First-principles data

* Sc8CS4 [R-3m]: MACE-MPA-0 (machine-learned potential) bulk elastic modulus 72 GPa
* ZnCo₂Zr₃ [P4/mmm, #123]: r2SCAN a 3.226 Å, c-axis length 9.588 Å
* In₂Ag₃Au₂ [C2/m, #12], (100) facet, 9.6 Å slab: PET-MAD-S 1.6 (machine-learned potential) specific surface energy 0.78 J/m^2
* SrRbCl₃ [Pnma, #62], (001) facet, 15.2 Å slab: HISS ionisation energy 8.22 eV
* CdHg2S3 [Cc]: HLE16 mh* (harmonic average over directions) 0.361 mₑ
* Al₂MgBaSi [Imm2, #44], (100) facet, 9.0 Å slab: HSE06 (remark: doubtful: it includes the strain energy of another functional's geometry) specific surface energy 0.71 J/m^2
* Ti₂Lu₂O₇ [C2/m, #12], neutral titanium vacancy, 33-atom simulation cell: PBEsol total spin moment ms of the cell 4 μB, largest atomic spin magnetic moment 0.742 μB
* Fe3Ni2 [Pmna], (100) surface, 6.0 Å film: r2SCAN vacuum work function 4.80 eV
* TiZr₃As₄ [P3m1, #156], (11-20) facet, 9.3 Å slab: HSE06 (remark: doubtful: it includes the strain energy of another functional's geometry) specific surface energy 1.52 J/m^2
* ZrSn2S2Se4 [Cm]: rev-vdW-DF2 enthalpy of formation -0.71 eV per atom
* CuPd₂V [P4/mmm, #123], (110) facet, 3.8 Å slab: r2SCAN vacuum work function 4.68 eV
* BiSn₅Se₆ [C2/m, #12]: PBEsol (remark: without LO-TO splitting) top zone-centre optical mode 132 1/cm